First-principles data

ZrPbTl2Te4 (space group C2/c) by r²SCAN+rVV10 -> main component V_zz of the EFG tensor at Tl -3.14 ×10²¹ V/m², (V_xx − V_yy)/V_zz at the Tl site 0.76, main component V_zz of the EFG tensor at Pb -5.05 ×10²¹ V/m², (V_xx − V_yy)/V_zz at the Pb site 0.24, main component V_zz of the EFG tensor at Zr -0.84 ×10²¹ V/m², (V_xx − V_yy)/V_zz at the Zr site 0.99
BiI2F (space group Immm) by r²SCAN+rVV10 -> E_hull 74 meV atom⁻¹, cohesive energy of the solid 2.74 eV/atom, D_calc 5.68 g/cm3, DFT+SOC formation energy -1.060 eV/atom
RhNi5Co6 (space group Cmmm) by DFT (r2SCAN) -> ω_p 5.88 eV, root-mean-square Fermi velocity 4.30 ×10⁵ m/s, resistivity–mean free path product (ρλ) 8.29 ×10⁻¹⁶ Ω m², minimum plasma frequency 5.71 eV, largest principal value of ω_p 6.14 eV, electrical resistivity times electron mean free path (ρ·λ) for transport along the best axis 7.47 ×10⁻¹⁶ Ω m²
Ba3Au2Bi2 (space group C2/m) by r²SCAN+rVV10 -> ω_p 2.64 eV, root-mean-square Fermi velocity 4.43 ×10⁵ m/s, resistivity–mean free path product (ρλ) 36.3 ×10⁻¹⁶ Ω m², minimum plasma frequency 1.25 eV, largest principal value of ω_p 3.11 eV, electrical resistivity times electron mean free path (ρ·λ) for transport along the best axis 26.7 ×10⁻¹⁶ Ω m²
Al4Au3PdY2 (space group P-4m2) by DFT (r2SCAN) -> K_0 114 GPa
Cr3YBa2O7 (space group Pmmm) by r²SCAN+U -> calculated band gap E_g 1.1 eV
BaAu2SnSi (space group P4/nmm) by DFT (r2SCAN) (remark: metallic, and in good metals electrons carry most of the heat) -> bulk/shear modulus ratio 2.44, P-wave velocity V_P 3.50 km s⁻¹, transverse wave speed c_T 1.80 km s⁻¹, v_m 2.02 km s⁻¹, Debye temperature T_D 209 K, minimum lattice thermal conductivity κ_min 0.48 W/m·K
Zn2AuY3 (space group P4/mmm) by DFT (r2SCAN) -> 4d orbital population per Y atom (occupied states) 2.4, E_F-referenced center of mass of the occupied Y 4d partial DOS -2.00 eV, 5d orbital population per Au atom (occupied states) 9.6, E_F-referenced center of mass of the occupied Au 5d partial DOS -5.13 eV, 3d orbital population per Zn atom (occupied states) 9.9, E_F-referenced center of mass of the occupied Zn 3d partial DOS -7.21 eV
Ga5NiSc2 (space group I4/mmm) by DFT (r2SCAN) -> g(E_F) 0.35 per eV per atom
Ir2Ni (space group C2/m) by DFT (r2SCAN) -> magnitude of m_s(Ni) with SOC 0.49 μ_B
NbW4Cr (space group P4/mmm) by DFT (r2SCAN) -> C_abs/V of a small sphere in water (400–700 nm) 11 μm²/μm³, C_abs/V of a small sphere in water (700–1350 nm) 3.8 μm²/μm³
AuZr2O (space group Cmcm) by DFT (r2SCAN) -> interband ε_2 at 3 eV 12, interband ε_2 at 5 eV 7.0
RuNi4Hf (space group F-43m) by DFT (r2SCAN) -> atomic volume 12 Å³ per atom
Sn2CuS4 (space group Fd-3m) by DFT (r2SCAN) -> K_0 74 GPa
Rh3NbTi2 (space group P4/mmm) by DFT (r2SCAN) -> average Ti Bader charge 1.46 e, average Nb Bader charge 1.01 e, average Rh Bader charge -1.31 e
Al3KRb2F12 (space group R-3m) by DFT (r2SCAN) -> atomic volume 14 Å³ per atom
GeTeSe (space group P1) by r²SCAN+rVV10 -> 4s orbital population per Ge atom (occupied states) 1.4, band center ε_4s − E_VBM of occupied Ge states -9.72 eV, 4p orbital population per Ge atom (occupied states) 2.4, 5s orbital population per Te atom (occupied states) 1.8, band center ε_5s − E_VBM of occupied Te states -11.11 eV, 5p orbital population per Te atom (occupied states) 4.1
neptunium(V) fluoride (space group C2/c) by r²SCAN+rVV10 shifted to the HSE06 gap -> E_onset (direct absorption, α = 1/μm) 3.81 eV, calculated optical absorption onset relative to E_g 0.18 eV, E_onset (direct absorption, α = 10/μm) 6.77 eV, direct absorption coefficient at 589 nm 0.00 per μm, theoretical maximum power conversion efficiency of a 0.5 μm thick solar cell from direct absorption 0.3 %
CsTlHgS2 (space group P2/c) by DFT (r2SCAN) -> r2SCAN band gap before spin-orbit correction 1.68 eV
TlCs3Se3 (space group C2/m) by r²SCAN+rVV10 -> band center ε_4p − E_VBM of occupied Se states -0.73 eV
Ba5YSe6 (space group C2/m) by r²SCAN+rVV10 -> K_0 46 GPa
U2PH2S (space group P-3m1) by DFT (r2SCAN) -> main component V_zz of the EFG tensor at P -0.72 ×10²¹ V/m², (V_xx − V_yy)/V_zz at the P site 0.00, main component V_zz of the EFG tensor at H -0.53 ×10²¹ V/m², (V_xx − V_yy)/V_zz at the H site 0.00, H NQCC (absolute value) 0.037 MHz, highest H NQR frequency 0.028 MHz
Mg2La4Ca (space group R-3m) by DFT (r2SCAN) -> L* (CIELAB colour) 86, CIE 1976 a* coordinate -2, CIELAB b* (+ yellow, − blue) 4, CIELAB chroma 4
Au6Sn2Sb (space group C2/m) by DFT (r2SCAN) -> C46 0.1 GPa